When Tl2CuScCl6 (space group Fm-3m) is calculated with r2SCAN, the electron band mass is 2.31 m_0.
When NaNbN2 (space group Fd-3m) is calculated with r²SCAN+rVV10, the electron band mass is 0.16 m_0.
When Cd2SbI (space group Pna21) is calculated with r²SCAN+rVV10, the electron band mass is 0.12 m_0.
We ran r2SCAN on T2-MgAl2C2 (space group P-3m1) and found that its electron band mass is 0.38 m_0.
When NaCuMnS2 (space group P3m1) is calculated with r²SCAN+rVV10, the electron band mass is 2.29 m_0.
We ran r2SCAN on AgHg2AsCl2 (space group I-42d) and found that its electron band mass is 0.21 m_0.
We ran r2SCAN on KMnP (space group P4/nmm) and found that its electron band mass is 1.56 m_0.
We ran r²SCAN+rVV10 on ScMoCrGa (space group P42/mmc) and found that its electron band mass is 1.03 m_0.
We ran r2SCAN on cadmium silicon phosphide (space group I-42d) and found that its electron band mass is 0.36 m_0.
We ran r²SCAN+rVV10 on Sn3OS2 (space group Cmcm) and found that its electron band mass is 0.38 m_0.
When InGaSeS (space group P63mc) is calculated with r2SCAN, the electron band mass is 0.16 m_0.
We ran r2SCAN on LiNbO3-type ZnGeO3 (space group R3c) and found that its electron band mass is 0.26 m_0.